First-principles data

[RPBE] an N dangling bond (backed by two Si) near the interface of Si3N4 on the polar faces of GaN, 3.3 Å into the amorphous Si3N4 from interface 2, the N face, (000-1), of GaN against Si3N4, total charge 0, reaction: N• + H2 → N-H + H (remark: one path at one site in one model; not checked against measurements): reaction energy from separated reactants to separated products = 0.62 eV
[HISS] near-interface Ga dangling bond with three N back-bonds at SiO2 on both polar faces of GaN, 0.7 Å into the GaN from interface 1, the Ga face, (0001), of GaN against SiO2, total charge 0, reaction: Ga• + H2 → Ga-H + H (remark: one path at one site in one model; an end point may not be fully relaxed; not checked against measurements): reaction energy from separated reactants to separated products = 1.10 eV